{"compound": "TiNi8Ga3", "space_group": "P2/m, no. 10", "method": "a learned potential, Reuss's bound at 300 K, on a structure that the potential relaxed and DFT didn't", "bulk modulus in the Reuss approximation at 300 K computed with a machine-learned force field [GPa]": 170.3}